Calculated properties

## slab model of the orthorhombic Pca21 Hf₀.₅Zr₀.₅O₂ (111) surface (free-standing, 4 cation layers), spontaneous polarization along c, Hf/Zr/Hf/Zr plane sequence, 4 H₂O/45 Å² adsorbed on each face, 1 H⁺/45 Å² shifted from the + face to the − face
r²SCAN on r²SCAN+rVV10 geometries results
remark: not checked against measurements; some molecules are loosely bound and turn easily; sensitive to the arrangement of H
vacuum level offset ΔE_vac (positive polar face minus negative polar face): 0.61 eV

## slab model of the orthorhombic Pca21 ZrO₂ (001) surface (free-standing, 4 cation layers), c-axis polarization, 27 Å² cell, 2 H₂O added to each surface, 1 H⁺ relocated from the positively poled to the negatively poled surface
r²SCAN+rVV10 results
remark: not checked against measurements; sensitive to the arrangement of H
vacuum level offset ΔE_vac (positive polar face minus negative polar face): 0.39 eV

## slab model of the orthorhombic Pca21 HfO₂ (011) surface (free-standing, 8 cation layers), polarization along c, 1 NH₂⁻ adsorbed on the positive surface and 1 H⁺ on the negative surface per 37 Å² cell
LDA on r²SCAN+rVV10 geometries results
remark: not checked against measurements; sensitive to the arrangement of H
vacuum level offset ΔE_vac (positive polar face minus negative polar face): 0.75 eV